At the r2SCAN level, In3IrNi2Y3 (P-62m) shows a resistivity–mean free path product along the worst axis of 17.7 ×10⁻¹⁶ Ω m².

According to r2SCAN, Hf6Co2Pt (Immm) has a resistivity–mean free path product along the worst axis of 39.5 ×10⁻¹⁶ Ω m².